According to MACE-MPA-0 (machine-learned potential), cesium strontium chloride (CsSrCl₃) [No. 63] has an arithmetic mean of the Voigt and Reuss shear moduli of 7.63 GPa, a polycrystalline Young's modulus (Hill) of 19.95 GPa, a VRH Poisson's ratio of 0.307, a polycrystalline longitudinal sound velocity of 3.022 km/s, an aggregate shear-wave velocity V_S of 1.594 km/s and a θ_D^el of 160.5 K. According to MACE-MPA-0 (machine-learned potential), PbCaTiRuO₆ [No. 82] has an atomic volume of 12.2 Å³/atom. According to r²SCAN+rVV10, WPtS₃Te [No. 156] has a N(E) within ~0.4 eV of E_F of 0.410 states/eV per atom. According to LDA, the (110) surface of MgO [Fm-3m] (8.9 Å film) has a VBM depth below vacuum of 4.61 eV. Measurements on MgO (Fm-3m) find an ionisation energy of 6.7 eV (MIES). At the r²SCAN+D4 level, β-disilver telluride(010) (thickness t = 6.8 Å) shows a VBM depth below vacuum of 5.02 eV. According to PBE, rock-salt magnesium selenide [No. 225] has a cell length a of 5.508 Å, a D_calc of 4.105 g/cm3, a mean nearest-neighbour distance of 2.754 Å and an average nearest-neighbor distance around Se (CN = 6) of 2.754 Å. In the lab, MgSe (Fm-3m) shows a = 5.45 Å (rock-salt, 298 K) and a density of 4.21 g/cm³ (rock salt). According to PBEsol, the Th-Ga compound Th₂Ga [No. 140] has a N(E) within ~0.4 eV of E_F of 1.048 states/eV per atom. According to r²SCAN, SnGeSiN₄(010) [No. 11] (thickness t = 7.9 Å) has a VBM depth below vacuum of 5.86 eV. According to r²SCAN, a neutral vacant Ta site in Ti-Ta-Al compound TiTaAl₄ [No. 38] (supercell size: 36 atoms, reference: pure elements) has a ΔE_f of 1.21 eV. At the rev-vdW-DF2 level, a neutral W vacancy (site 1 of 2) in W3MoS8 [Imm2] (24-atom cell, from the pure elements) (remark: doubtful: it includes the strain energy of another functional's geometry) shows a ΔE_f of 5.91 eV. At the LDA level, a neutral S interstitial in Cd₅S₂SeTe₂ [No. 8] (supercell size: 30 atoms, reference: pure elements) shows a ΔE_f of 0.83 eV. At the MACE-MPA-0+D3(BJ) (machine-learned potential) level, Ga₃P₂As(010) [No. 44] (thickness t = 17.5 Å) shows a γ_surf of 1.03 J/m².